First-principles data

## NaTlReBr6 (P-31c)
r2SCAN+rVV10 results
valence-band hole effective mass within the ab plane: 3.2 m_e
mh* (∥ c): 2.0 m_e

## AgAlTeSe (I212121)
r2SCAN+rVV10 results
hole effective mass along the a axis: 0.87 m_e
mh* (∥ c): 0.99 m_e
m*h,b: 1.1 m_e

## In₂CrF₆ (#2)
r2SCAN+U results
hole effective mass at 8° from [11̄1]: 3.8 m_e
hole effective mass at 15° from [111]: 32 m_e
hole effective mass at 16° from [11̄1̄]: 45 m_e

## CuP4Se3Cl (P21/c)
r2SCAN+rVV10 results
m*h,b: 1.7 m_e
hole effective mass at 2° from the a* axis: 2.8 m_e
hole effective mass at 2 degrees from the crystallographic c direction: 3.9 m_e

## Zn₂MnF₆ (#146)
r2SCAN+U results
valence-band hole effective mass within the ab plane: 5.5 m_e
mh* (∥ c): 5.1 m_e

## Rb₂CuBrCl₃ (#41)
r2SCAN+rVV10 results
m*h,b: 0.75 m_e
hole effective mass along the a axis: 0.75 m_e

## Fr₃(B₁₂H₁₂)I (#166)
r²SCAN results
valence-band hole effective mass within the ab plane: 1.3 m_e
mh* (∥ c): 1.6 m_e

## Rb₃(SO₄)F (#140)
r²SCAN results
valence-band hole effective mass within the ab plane: 5.0 m_e
mh* (∥ c): 21 m_e

## Cs3NdMo3O12 (Pnma)
r²SCAN results
m*h,b: 7.1 m_e
hole effective mass along the a axis: 25 m_e

## YCr₄Cm₃O₁₂ (#6)
r2SCAN+U results
hole mass 14° off the a-axis: 5.3 m_e
hole mass 14° off the ab-plane normal: 7.5 m_e
m*h,b: 8.2 m_e

## C12H15ClO3 (P21)
r2SCAN+rVV10 results
m*h,b: 3.2 m_e
hole effective mass at 5° from the a* axis: 4.7 m_e
hole effective mass at 5 degrees from the crystallographic c direction: 24 m_e

## NaAgTiCl₆ (#149)
r2SCAN+rVV10 results
valence-band hole effective mass within the ab plane: 4.2 m_e
mh* (∥ c): 2.7 m_e

## CaY₂MoO₆ (#1)
r2SCAN+U results
hole mass 6° off the ab-plane normal: 7.7 m_e
effective hole mass along a direction 18 degrees from the crystallographic b axis: 22 m_e

## alpha-Sr₃(PO₄)₂ (#166)
r²SCAN results
valence-band hole effective mass within the ab plane: 4.9 m_e
mh* (∥ c): 1.7 m_e

## CsAgNiF5 (Imma)
r2SCAN+U results
m*h,b: 6.6 m_e
hole effective mass along the a axis: 13 m_e

## BaPdThSe₃ (#63)
r2SCAN+rVV10 results
hole effective mass along the a axis: 0.59 m_e
mh* (∥ c): 1.5 m_e
m*h,b: 41 m_e

## SrCo(CO₃)₂ (#2)
r2SCAN+U results
effective hole mass along a direction 8 degrees from the crystallographic b axis: 2.4 m_e
hole effective mass at 22° from [110]: 3.5 m_e
effective mass of holes along c*: 28 m_e

## Sc₅Tc₂O₁₂ (#12)
r²SCAN results
hole effective mass along the a axis: 2.7 m_e
m*h,b: 8.7 m_e
effective mass of holes along c*: 20 m_e

## BiAuO₂ (#166)
r²SCAN results
valence-band hole effective mass within the ab plane: 1.9 m_e
mh* (∥ c): 0.70 m_e

## MgInRhO₄ (#91)
r²SCAN results
valence-band hole effective mass within the ab plane: 2.6 m_e
mh* (∥ c): 4.8 m_e

## Tl₂MnSnI₆ (#146)
r2SCAN+U+rVV10 results
valence-band hole effective mass within the ab plane: 1.9 m_e
mh* (∥ c): 1.9 m_e

## Ba₂Cu₃F₁₀ (#12)
r²SCAN results
m*h,b: 0.96 m_e
hole effective mass along the a axis: 2.8 m_e

## Ba₂Fe₆O₁₁ (#58)
r2SCAN+U results
hole effective mass along the a axis: 19 m_e

## Ca₂AuO₂Cl (#166)
r²SCAN results
valence-band hole effective mass within the ab plane: 8.1 m_e

## Y2MnSnO6 (R3)
r2SCAN+U results
valence-band hole effective mass within the ab plane: 3.8 m_e
mh* (∥ c): 2.4 m_e

## GdDyCu₂O₄ (#164)
r²SCAN results
valence-band hole effective mass within the ab plane: 3.3 m_e
mh* (∥ c): 13 m_e

## Ca₂(CN₂)I₂ (#12)
r2SCAN+rVV10 results
m*h,b: 0.35 m_e
hole effective mass at 14 degrees from the crystallographic c direction: 5.6 m_e
hole effective mass at 14° from the a* axis: 14 m_e

## TlYGeS₄ (#11)
r2SCAN+rVV10 results
m*h,b: 0.51 m_e
effective mass of holes along c*: 3.1 m_e
hole effective mass along the a axis: 3.6 m_e

## Zn₃SeS₂ (#9)
r²SCAN results
effective mass of holes along c*: 0.50 m_e
m*h,b: 1.0 m_e
hole effective mass along the a axis: 1.0 m_e

## CaPb₂SnS₄ (#10)
r2SCAN+rVV10 results
[101] hole mass: 0.091 m_e
m*h,b: 0.10 m_e
[101̄] hole mass: 0.10 m_e

## Rb₂CaP₂O₆ (#166)
r²SCAN results
valence-band hole effective mass within the ab plane: 2.6 m_e
mh* (∥ c): 0.77 m_e

## TlCdTeCl (#156)
r2SCAN+rVV10 results
valence-band hole effective mass within the ab plane: 1.3 m_e
mh* (∥ c): 0.91 m_e